DFT results

trigonal Sr6Au2N3Cl (P-3m1) by r²SCAN => mean Bader charge (Sr) 1.41 e, mean Bader charge (Au) -0.86 e, mean Bader charge (N) -1.96 e, mean Bader charge (Cl) -0.87 e
rhombohedral VI2 (R-3m) by r2SCAN+U+rVV10 => formation energy -0.77 eV per atom [experiment: VI2 (P-3m1): formation enthalpy -60.1 kcal/mol, or -0.869 eV/atom (298 K)]